Simulation summary

Within LDA, Mg3SSe2 (space group P3m1) is found to have a mean electron effective mass of 0.19 electron masses.
Within PBE, SiGeN2O (space group Cc) (+2% uniaxial strain along [100]) is found to have a mean electron effective mass of 0.42 electron masses.